First-principles data

At the r2SCAN+rVV10 level, C₂₀H₁₂Cl₂HgN₂ in P2/c shows a Hg-site V_zz of -31.4 ×10²¹ V/m² and a quadrupole asymmetry parameter for mercury of 0.30.

At the r²SCAN level, Y₂AuZn in P4/mmm shows an Au-site V_zz of 11.3 ×10²¹ V/m², a quadrupole asymmetry parameter for gold of 0.00, an Au NQCC (absolute value) of 149 MHz and a highest-frequency Au NQR line of 74.6 MHz.

At the r²SCAN level, SrHg₃ in P6₃/mmc shows a Hg-site V_zz of 9.08 ×10²¹ V/m², a quadrupole asymmetry parameter for mercury of 0.53, a Hg NQCC (absolute value) of 85.0 MHz and a highest-frequency Hg NQR line of 44.5 MHz.

At the r²SCAN level, VPd₃Pt₄ in I4/mmm shows a Pt-site V_zz of -5.57 ×10²¹ V/m² and a quadrupole asymmetry parameter for platinum of 0.21.

At the r2SCAN+rVV10 level, K₃Sr₂NpSe₆ in C2/m shows a Sr-site V_zz of 2.22 ×10²¹ V/m², a quadrupole asymmetry parameter for strontium of 0.09, a Sr NQCC (absolute value) of 16.4 MHz and a highest-frequency Sr NQR line of 2.73 MHz.

At the r²SCAN level, YbMnIrGe₂ in I4̄m2 shows an Ir-site V_zz of 4.33 ×10²¹ V/m² and a quadrupole asymmetry parameter for iridium of 0.03.

At the r2SCAN+rVV10 level, Ba₆TeS₄ in Cmcm shows a Te-site V_zz of -7.63 ×10²¹ V/m² and a quadrupole asymmetry parameter for tellurium of 0.97.

According to r²SCAN, Sr2AuSi in P21/m has an Au-site V_zz of -43.9 ×10²¹ V/m², a quadrupole asymmetry parameter for gold of 0.99, an Au NQCC (absolute value) of 580 MHz and a highest-frequency Au NQR line of 335 MHz.